DFT results

| compound | symmetry | system | method | remark | result |
|---|---|---|---|---|---|
| C5H8F4N2O | C2/c | +0.75% biaxial strain in the (001) plane | DD-r2SCANH | - | calculated band gap 9.44 eV |
| rhombohedral magnesium zinc sulfide (Mg$_4$ZnS$_5$) | R3m, No. 160 | - | DFT (PBEsol) | - | bulk modulus 62 GPa |
| cubic manganese technetium fluoride (MnTcF$_6$) | Fm$\bar{3}$m, No. 225 | ferromagnetic | r2SCAN meta-GGA | doubtful | hole mass (harmonic mean over directions) 1.222 m_e |
| rhombohedral Au$_6$In intermetallic | R$\bar{3}$, No. 148 | - | PET-OMat-S (machine-learned potential) | - | lowest optical phonon at the zone centre (negative if imaginary) 20.45 cm⁻¹ |
| ZrNb2MoS8 | P3m1 | - | GFN1-xTB (tight binding) | doubtful: it relaxed to a cell whose proportions differ from the given one's by over 8% | calculated band gap 0.00 eV |
| rhombohedral indium silicide (In$_2$Si$_5$) | R$\bar{3}$m, No. 166 | - | DFT (PBEsol) | - | formation energy 0.32 eV/atom |
| rhombohedral I$_2$SeSr$_2$ | R$\bar{3}$m, No. 166 | - | DFT-LDA | - | formation energy -2.23 eV/atom |
| monoclinic Cr$_2$Cu$_2$S$_6$Sb | C2/m, No. 12 | parallel spin alignment | DFT (PBEsol) | - | lattice constant a 6.257 Å; lattice constant b 10.76 Å; lattice constant c 7.076 Å; density 3.974 g/cm³; mean distance to the nearest neighbour 2.232 Å |
| Ti2Se3Te | P-6m2 | on the lattice of Mo2Se3Te | HSE06+D3(BJ) | - | density of states within about 0.4 eV of the Fermi level 0.330 states/eV per atom |
| tetragonal tantalum cobalt aluminum arsenide (Ta$_2$Co$_2$AlAs) | I$\bar{4}$2d, No. 122 | - | HSE06 hybrid DFT | - | density 10.71 g/cm³; mean distance to the nearest neighbour 2.438 Å; lattice constant a 5.641 Å; lattice constant c 11.34 Å; mean distance from the As site to its 4 nearest neighbours 2.421 Å |
| rhombohedral Mn$_3$Fe$_2$Co$_2$ intermetallic | R3m, No. 160 | - | r2SCAN meta-GGA | - | density of states within about 0.2 eV of the Fermi level 1.420 states/eV per atom |
| orthorhombic Fe$_3$CoPtNi$_7$ intermetallic | Pmm2, No. 25 | - | HSE06 hybrid DFT | - | net magnetic moment 1.50 μB/atom |
| triclinic C$_{24}$H$_{12}$B$_2$N$_4$S$_4$ | P$\bar{1}$, No. 2 | - | r2SCAN+D3(BJ) | - | lowest optical phonon at the zone centre (negative if imaginary) 34.62 cm⁻¹ |
| triclinic AsBePRb$_4$ | P1, No. 1 | - | r2SCAN meta-GGA | - | volume 37.4 Å³/atom |
| trigonal Ge$_3$Se$_2$Te | P3m1, No. 156 | - | r2SCAN+rVV10 | - | volume 24.2 Å³/atom |
| tetragonal SrNiCoSn$_2$ intermetallic | P4/nmm, No. 129 | - | r2SCAN meta-GGA | - | volume 20.6 Å³/atom |